First-principles data

* TiNbAl₄ in Amm2, No. 38, (010) facet, 7.8 Å slab: DFT (PBE) specific surface energy 1.92 J/m²
* ordered Mg₀.₅Zn₀.₅F₂ in P4̄2₁m, No. 113, (100) facet, 4.7 Å slab: DFT (PBEsol) specific surface energy 0.79 J/m²